TiAl$_{3}$ (space group #139), iodine trapped by the aluminum vacancy, most stable of the nonequivalent Al vacancy sites by DFT (r2SCAN) (remark: not checked against measurements; the lowest interstitial has a host atom off its site, which may take a high barrier to reach; a lower, broken-up form of the interstitial isn't counted; includes the vacancy's move to another kind of site) → log₁₀ c$_{v}$ for 50% I trapping at 100 °C (c$_{v}$ in vacancies per host atom) -73.8, log₁₀ c$_{v}$ for 50% I trapping at 400 °C (c$_{v}$ in vacancies per host atom) -41.0, log₁₀ c$_{v}$ for 50% I trapping at 800 °C (c$_{v}$ in vacancies per host atom) -25.8
bixbyite Y$_{2}$O$_{3}$, Si incorporated on the Y sublattice (Si$_{Y}$), at the Y site with 6 O neighbors (average distance 2.28 Å), spin moment 1 μB in the 0 charge state and 0 μB in the -1 charge state, with the -1 charge state in a metastable structure by DD-r2SCAN (remark: one charge is never the lowest (negative U); the host itself traps this carrier about as well) → acceptor ionization energy (0/-1) 6.43 eV, acceptor level (0/-1) below E$_{c}$ 0.38 eV
gas-phase oxidative addition WCp2 + CH3OH → WH(CH3O)Cp2 by transition-state theory with Eckart tunneling on r2SCAN-D4//ωB97X-D3(BJ) (remark: the same calculation in ωB97M-V missed its lab check on rates; needs a change of spin, so may be far slower; another path, which needs no crossing of spins, may set the rate; may be far slower at low pressure; strong spin-orbit coupling is left out) → log10 k (k in cm³ molecule⁻¹ s⁻¹, 100 °C, singlet path, high-pressure limit) -15.9, log10 k (k in cm³ molecule⁻¹ s⁻¹, 200 °C, singlet path, high-pressure limit) -15.7, log10 k (k in cm³ molecule⁻¹ s⁻¹, 300 °C, singlet path, high-pressure limit) -15.5, log10 k (k in cm³ molecule⁻¹ s⁻¹, 400 °C, singlet path, high-pressure limit) -15.3
outward diffusion of F at the Ru/Si-terminated CsCl-type RuSi(110) surface, 1.4 F atoms/nm², from its most stable site up to 2.15 Å deep to that on the surface by rev-vdW-DF2 (remark: not checked against measurements; the shallow and deep sites lie at nearly one depth; a host atom moved far off its site; metastable, as a structure with a displaced host atom lies lower; the saddle leads to a state with a displaced host atom) → overall activation barrier E$_{a}$ (not ZPE-corrected) 0.05 eV
1L Al$_{2}$S$_{2}$Se (α-In$_{2}$Se$_{3}$ prototype, bottom→top S-Al-S-Al-Se), polar structure (tetrahedral metal below), homogeneous reversal with the lattice fixed, starting from tetrahedral metal below and octahedral above, s is the all-atom path length by r2SCAN+rVV10 (remark: not checked against measurements) → electrostatic potential jump across the slab at s = 4.45 Å, top minus bottom vacuum 2.27 V
amorphous LaAlO3, reaction La-O + HCl → La-Cl + H-O of one molecule with one La-O bond, at one 2.5 Å bond picked for a low transition state, with the attacked La bonded to 6 O, and the leaving O to 1 Al and 3 La at angles of 91°, 111° and 141° to the bond by PBE0-D3(BJ) on r2SCAN+rVV10 geometries (remark: a learned potential made the glass) → computed zone-center band gap of the bare supercell before adding the molecule 6.00 eV
amorphous indium-zinc oxide (2:1 In:Zn), O atom (bonded to 3 In; 2.74 Å from the defect) at an O vacancy with one H 2.5 Å away (charge -1; as H on metal; the missing O was bonded to 4 In; the metals nearest to the vacant site are In at 1.6 Å, In at 1.9 Å, In at 2.4 Å, In at 2.6 Å and Zn at 3.6 Å) by HSE06 on r2SCAN geometries (remark: such values missed their lab check; a learned potential made the glass; it may ionize in a larger cell; metals trap two of the electrons, and in HSE06 such forms are almost never as stable as charge +1; the sign means little, as η is near 1) → oxygen-17 quadrupolar coupling C_Q -4.16 MHz
clean 2×1-reconstructed Si(001) surface, band of the Sn-H stretch of SnH bonded to three Si (one mode per cell) at the reacting site after the step GeH4(g) → GeH3* + H* (at the two atoms of one dimer (bare Si and bare Sn)), 2.4 nm² surface cell by rev-vdW-DF2 (remark: the product may have lower forms) → ⟨d⟩ of the stretching bonds 1.731 Å
a single Ti adatom at an A step (with a square microfacet) of Re(0001) by RPBE → relative energy of the lower-edge step site (terrace = 0) -0.934 eV
N_O near the a-HfO$_{2}$/a-InGaZn$_{4}$O$_{7}$ interface, interface 2, depth 2.8 Å into a-HfO$_{2}$, CN(Hf) = 3, CN(Zn) = 1 by hybrid DFT (HSE06) (remark: one site in one model; includes a wider rearrangement of the stack; not converged with the cell's size; this method missed its lab check) → U_eff = E(q+1) + E(q−1) − 2E(q) at q = +4 0.26 eV, U_eff = E(q+1) + E(q−1) − 2E(q) at q = +3 -0.63 eV, U_eff = E(q+1) + E(q−1) − 2E(q) at q = +2 0.42 eV, U_eff = E(q+1) + E(q−1) − 2E(q) at q = +1 0.53 eV, U_eff = E(q+1) + E(q−1) − 2E(q) at q = 0 -0.72 eV
hydroxylated (0001) surface of hexagonal La$_{2}$O$_{3}$ with 10.0 OH groups per nm², reaction O-H* + ZnEt2 → O-ZnEt* + C2H6 (first ligand exchange), 1.20 nm² supercell by transition-state theory on rev-vdW-DF2//r2SCAN+rVV10 (remark: r2SCAN+rVV10 missed its lab check on barriers) → log10 of the rate constant in s⁻¹ from the adsorbed state at 100 °C 3.1, log10 of the rate constant in s⁻¹ from the adsorbed state at 200 °C 5.0, log10 of the rate constant in s⁻¹ from the adsorbed state at 300 °C 6.2, log10 of the rate constant in s⁻¹ from the adsorbed state at 400 °C 7.1
(101) surface of α-cristobalite SiO$_{2}$ with a single-silanol density of 4.9 nm⁻², etch step (*CH2)Si(CH3)3 + HCl(g) → *CH3 + SiCl(CH3)3(g) (HCl breaking the last Si-C back bond), cell area 1.63 nm² by r2SCAN+rVV10 (remark: not checked against measurements) → pre-reaction adsorption energy (negative = favorable) -0.32 eV, reaction energy from separated reactants to separated products -0.91 eV, ΔE$_{rxn}$ (separated reactants → separated products, best site found) -0.97 eV, ΔE$_{rxn}$ from isolated reactants to adsorbed products (before desorption) -1.51 eV, desorption energy E$_{des}$ of the volatile product 0.60 eV
clean GaN(10$\bar{1}$0), surface Ga atom (bonded to 3 N, and to O of the adsorbate; 0.1 Å below the adsorbate-free surface's top heavy atom) beside reacted AlMe2(OiPr) (split into C4H10AlO (on Ga and N) and CH3 (on Ga)), coverage 1.01 × 10¹⁴ cm⁻² by r2SCAN ΔSCF on r2SCAN+rVV10 geometries (remark: its lab check passed, but had no case like this; its calibration, in a metal, may not carry over; other products may be lower) → E$_{B}$(Ga 2p3/2) (adsorbate-free surface E$_{vac}$ = 0, calibrated to one experimental line) 1121.87 eV
GaAs(110), with one OH on each top Ga and one H on each top As, etch step *AsH + HBr(g) → Br (on 1 Ga) + *AsH-H (HBr splitting its H-Br bond), 1.35 nm² cell by r2SCAN+rVV10 (remark: the saddle may be that of another motion; the surface is metastable, as it has a lower form) → r(As-H) at the TS, bond formed 3.43 Å, r(Br-H) at the TS, bond broken 1.43 Å, lower bound on the imaginary frequency of the first-order saddle point 36 cm^-1
amorphous InGaZnO4 (cooled at 3 K/ps), O atom (bonded to 3 In and 1 Ga; 2.79 Å from the defect) at an O vacancy (charge 0; the missing O was bonded to 2 In and 1 Ga; nearest metals In at 1.4 Å, In at 2.3 Å, Ga at 2.4 Å, In at 3.1 Å and Zn at 3.2 Å) by DFT (r2SCAN) (remark: not checked against measurements; a learned potential made the glass; with the core hole its sign may differ) → ΔE$_{B}$(O 1s, initial state) with respect to the pristine-film O average 0.23 eV, initial-state chemical shift of the O 1s XPS binding energy from the same atom's defect-free value -0.26 eV
reaction H$_{2}$* → 2 H* on Si-terminated tetragonal WSi$_{2}$(112) precovered with 8.0 Cl per nm², supercell area of 1.24 nm² by optB88-vdW//rev-vdW-DF2 (remark: the same calculation in rev-vdW-DF2 missed its lab check on clean surfaces' barriers; the layer has a lower arrangement that the search missed; the surface itself rearranges; may include a further rebuilding of the surface; the saddle is mainly another motion than the bond's breaking) → transition-state energy relative to the gas-phase reactant 0.68 eV